DFT results

crystal & symmetry & case & functional & density of states within about 0.4 eV of the Fermi level [states/eV per atom] \\
\hline
SrNi2Si2 & I4/mmm & - & MS1 & 0.571 \\
In$_{6}$GaBi & P4/mmm & point defect Mg$_\text{In}$ (next to 4 Ga and 8 In), 1 of 24 replaced & DFT-r2SCAN & 0.417 \\